DFT results

Formula & Case & Method & Remark & Energy of mixing from 0.5 NaCl-type SrO + 0.5 NaCl-type BaO [meV per formula unit] \\
\hline
rock-salt SrO with 8 Ba for Sr in 16 formula units & one quasi-random cell, stress-free & DFT (PBEsol) & not checked against measurements & 52.8 \\